Calculated properties

hexagonal InHBr₂ [P6₃/mmc] by r²SCAN+D3(BJ) (remark: without LO-TO splitting) → maximum zone-center phonon frequency (no LO-TO splitting) 959 1/cm
orthorhombic InSbS₃ [Cmc2₁], +2.4% uniaxial deformation along [010] by PET-OMat-S+D3(BJ) (machine-learned potential) (remark: without LO-TO splitting) → maximum zone-center phonon frequency (no LO-TO splitting) 315 1/cm
tetragonal MoCo₂Al₃ [P4/mmm] by PET-OMAD-S (machine-learned potential) (remark: without LO-TO splitting) → maximum zone-center phonon frequency (no LO-TO splitting) 402 1/cm
orthorhombic Ga₂BSb₃ [Imm2] by PET-MAD-S 1.6 (machine-learned potential) (remark: without LO-TO splitting) → maximum zone-center phonon frequency (no LO-TO splitting) 539 1/cm